We ran DFT-r2SCAN on intermetallic Y3Ir2Al3 (Pnma, No. 62) and found that its avg. Bader charge (Y) is 1.62 e, its avg. Bader charge (Ir) is -3.82 e and its avg. Bader charge (Al) is 0.92 e.

When Sc2CoSi (Amm2) is calculated with DFT-r2SCAN, the avg. Bader charge (Sc) is 1.48 e, the avg. Bader charge (Co) is -1.44 e and the avg. Bader charge (Si) is -1.52 e.

When Sr2Ni6B (strontium nickel boride) (Fm-3m, No. 225) is calculated with DFT-r2SCAN, the avg. Bader charge (Sr) is 1.14 e, the avg. Bader charge (Ni) is -0.30 e and the avg. Bader charge (B) is -0.51 e.

When Zr3CoAl3Si2 (zirconium cobalt aluminum silicide) (P-62m, No. 189) is calculated with DFT-r2SCAN, the avg. Bader charge (Zr) is 1.38 e, the avg. Bader charge (Co) is -3.21 e, the avg. Bader charge (Al) is 1.31 e and the avg. Bader charge (Si) is -2.43 e.

When BaPtO3 (P63cm) is calculated with DFT-r2SCAN, the avg. Bader charge (Ba) is 1.64 e, the avg. Bader charge (Pt) is 1.44 e and the avg. Bader charge (O) is -1.03 e.

When CsScVF6 (cesium scandium vanadium fluoride) (Imma, No. 74) is calculated with r²SCAN+U, the avg. Bader charge (Cs) is 0.95 e, the avg. Bader charge (Sc) is 2.24 e, the avg. Bader charge (V) is 1.64 e and the avg. Bader charge (F) is -0.80 e.

When AcGa2BO6 (C2/c) is calculated with DFT-r2SCAN, the avg. Bader charge (Ga) is 1.95 e, the avg. Bader charge (Ac) is 2.37 e, the avg. Bader charge (B) is 2.45 e and the avg. Bader charge (O) is -1.45 e.

We ran DFT-r2SCAN on intermetallic Pd2Cu2Au (C2/m, No. 12) and found that its avg. Bader charge (Pd) is -0.14 e, its avg. Bader charge (Cu) is 0.30 e and its avg. Bader charge (Au) is -0.32 e.

When pyrochlore Lu2Ti2O7 is calculated with DFT-r2SCAN, the avg. Bader charge (Lu) is 2.25 e, the avg. Bader charge (Ti) is 2.39 e and the avg. Bader charge (O) is -1.33 e.

We ran DFT-r2SCAN on Sc5Re2C7 (scandium rhenium carbide) (Cmmm, No. 65) and found that its avg. Bader charge (Sc) is 1.68 e, its avg. Bader charge (Re) is 0.55 e and its avg. Bader charge (C) is -1.36 e.

We ran r²SCAN+rVV10 on RbPuGeSe3 (P2_1/m, No. 11) and found that its avg. Bader charge (Rb) is 0.81 e, its avg. Bader charge (Pu) is 1.72 e, its avg. Bader charge (Ge) is 0.57 e and its avg. Bader charge (Se) is -1.03 e.

When intermetallic SrCuAl (P4/nmm, No. 129) is calculated with DFT-r2SCAN, the avg. Bader charge (Sr) is 1.22 e, the avg. Bader charge (Cu) is -2.20 e and the avg. Bader charge (Al) is 0.98 e.

When intermetallic Ca2Pd2Ag (Immm, No. 71) is calculated with DFT-r2SCAN, the avg. Bader charge (Ca) is 1.37 e, the avg. Bader charge (Pd) is -1.08 e and the avg. Bader charge (Ag) is -0.57 e.

When intermetallic BaAg3 (R-3m, No. 166) is calculated with DFT-r2SCAN, the avg. Bader charge (Ba) is 1.28 e and the avg. Bader charge (Ag) is -0.43 e.

When intermetallic SrPdZnGa (R3m, No. 160) is calculated with DFT-r2SCAN, the avg. Bader charge (Sr) is 1.39 e, the avg. Bader charge (Pd) is -1.05 e, the avg. Bader charge (Zn) is 0.04 e and the avg. Bader charge (Ga) is -0.38 e.

We ran r²SCAN+rVV10 on K2MgZr2S6 (potassium magnesium zirconium sulfide) (C2/m, No. 12) and found that its avg. Bader charge (K) is 0.82 e, its avg. Bader charge (Mg) is 1.71 e, its avg. Bader charge (Zr) is 2.23 e and its avg. Bader charge (S) is -1.30 e.

We ran DFT-r2SCAN on Mo3RuB3 (molybdenum ruthenium boride) (Cmcm, No. 63) and found that its avg. Bader charge (Mo) is 0.81 e, its avg. Bader charge (Ru) is -0.45 e and its avg. Bader charge (B) is -0.66 e.

We ran r²SCAN+rVV10 on Tl2HgSn3Br8 (thallium mercury tin bromide) (R3m, No. 160) and found that its avg. Bader charge (Tl) is 0.70 e, its avg. Bader charge (Hg) is 0.00 e, its avg. Bader charge (Sn) is 1.18 e and its avg. Bader charge (Br) is -0.62 e.

We ran r²SCAN+rVV10 on VTeSe4 (P-1) and found that its avg. Bader charge (V) is 1.38 e, its avg. Bader charge (Te) is 0.01 e and its avg. Bader charge (Se) is -0.35 e.

We ran DFT-r2SCAN on Ti5CrFe4 (P4/mmm) and found that its avg. Bader charge (Ti) is 1.24 e, its avg. Bader charge (Cr) is -0.86 e and its avg. Bader charge (Fe) is -1.33 e.

We ran r²SCAN+rVV10 on Rb2Ag2ZrSeS3 (P1, No. 1) and found that its avg. Bader charge (Rb) is 0.83 e, its avg. Bader charge (Ag) is 0.26 e, its avg. Bader charge (Zr) is 1.93 e, its avg. Bader charge (Se) is -0.97 e and its avg. Bader charge (S) is -1.04 e.

When intermetallic PdCuAuIn (F-43m, No. 216) is calculated with DFT-r2SCAN, the avg. Bader charge (Pd) is -0.42 e, the avg. Bader charge (Cu) is 0.25 e, the avg. Bader charge (Au) is -0.66 e and the avg. Bader charge (In) is 0.82 e.

When LiVMoO6 (lithium vanadium molybdenum oxide) (Cm, No. 8) is calculated with DFT-r2SCAN, the avg. Bader charge (Li) is 0.93 e, the avg. Bader charge (V) is 2.29 e, the avg. Bader charge (Mo) is 2.82 e and the avg. Bader charge (O) is -1.01 e.

When intermetallic NbPd5Zn4 (P4/mmm, No. 123) is calculated with DFT-r2SCAN, the avg. Bader charge (Nb) is 0.99 e, the avg. Bader charge (Pd) is -0.56 e and the avg. Bader charge (Zn) is 0.45 e.

When RbScGeBr6 (P312, No. 149) is calculated with r²SCAN+rVV10, the avg. Bader charge (Rb) is 0.86 e, the avg. Bader charge (Sc) is 1.92 e, the avg. Bader charge (Ge) is 1.04 e and the avg. Bader charge (Br) is -0.64 e.

We ran DFT-r2SCAN on HfZrAu (P4/mmm) and found that its avg. Bader charge (Au) is -1.52 e.

We ran DFT-r2SCAN on Tl2UO2(PO4)2 (P-1, No. 2) and found that its avg. Bader charge (Tl) is 1.34 e, its avg. Bader charge (U) is 3.09 e, its avg. Bader charge (P) is 3.86 e and its avg. Bader charge (O) is -1.35 e.

When Sr2YUS6 (P21/c) is calculated with r²SCAN+rVV10, the avg. Bader charge (Sr) is 1.57 e, the avg. Bader charge (Y) is 2.03 e, the avg. Bader charge (U) is 2.20 e and the avg. Bader charge (S) is -1.23 e.

We ran DFT-r2SCAN on La2Co4GaGe3 (lanthanum cobalt gallium germanide) (P-4m2, No. 115) and found that its avg. Bader charge (La) is 1.52 e, its avg. Bader charge (Co) is -0.30 e, its avg. Bader charge (Ga) is -0.08 e and its avg. Bader charge (Ge) is -0.59 e.

When CoNi2Al3 (P4/mmm) is calculated with DFT-r2SCAN, the avg. Bader charge (Co) is -2.11 e, the avg. Bader charge (Ni) is -1.83 e and the avg. Bader charge (Al) is 1.92 e.

When CaPbTeO6 (P312, No. 149) is calculated with DFT-r2SCAN, the avg. Bader charge (Ca) is 1.68 e, the avg. Bader charge (Pb) is 2.17 e, the avg. Bader charge (Te) is 3.40 e and the avg. Bader charge (O) is -1.21 e.

We ran DFT-r2SCAN on Nb4AuC2 (Cmcm) and found that its avg. Bader charge (Nb) is 1.37 e, its avg. Bader charge (Au) is -1.64 e and its avg. Bader charge (C) is -1.93 e.